DFT results

With MS-PBEl, we obtain for anatase-type tin dioxide an energy relative to the Cc structure of -318.4 meV/atom.